compound  symmetry  method  result
monoclinic sodium aurate  C2/m  r²SCAN  crystal density 7.84 g/cm^3; energy relative to competing phases 9 meV per atom; cohesive energy 3.44 eV/atom
hexagonal CsVF$_3$  P6$_3$/mmc  r2SCAN+rVV10  crystal density 4.59 g/cm^3; energy relative to competing phases 26 meV per atom; cohesive energy 4.76 eV/atom
Sr2MnAlO5  Ima2  r2SCAN+U  crystal density 4.75 g/cm^3
BiF2HO  P212121  r2SCAN+rVV10  crystal density 7.44 g/cm^3; energy relative to competing phases 25 meV per atom; cohesive energy 3.87 eV/atom